Calculations on the reaction Ru(C6H6)(chd)* → Ru(cyclo[CCHCHCHCHCH])(chd)* + H* on Ru(0001) precovered with 1.3 C6H6 per nm² (1.59 nm² cell, chd: 1,3-cyclohexadiene) with harmonic transition-state theory on r2SCAN+rVV10//rev-vdW-DF2 (remark: the same calculation in rev-vdW-DF2 missed its lab check on clean surfaces' barriers; the barrier may be too high, as the path starts above the reactants' lowest state; any barrier to entering the layer is left out) yield a log10 of the probability of reaction per impinging gas molecule at 300 °C, provided the layer does not block it of 0.0.